formula, system, theory, remark, thermodynamic charge-state transition energy (0/-1) from the valence band top of Si₀.₇₅Ge₀.₂₅ [eV]
S on Si's site with added H near the interface of SiO2 on Si0.75Ge0.25(001) strained to Si, "3.9 Å deep in Si₀.₇₅Ge₀.₂₅, measured from interface 1", TASK, one site in one model; one charge is only metastable; the same calculation in HSE06 missed its lab check, 0.88